Computed values

bare ruthenium(0001), reaction HfCp(NMe2)3 → Hf(C5H5)(NMe2)2* + NMe2* (HfCp(NMe2)3 = (cyclopentadienyl)tris(dimethylamido)hafnium) at a full inhibitor layer of pyridine (bound by pyridine → pyridine*; 2.5 per nm²), 1.57 nm² of surface per supercell | r²SCAN+rVV10 (remark: the inhibitors move aside, over an unknown barrier) | TS bond length of the reacting Hf–N pair 2.31 Å | TS bond length of the reacting N–Ru pair 3.01 Å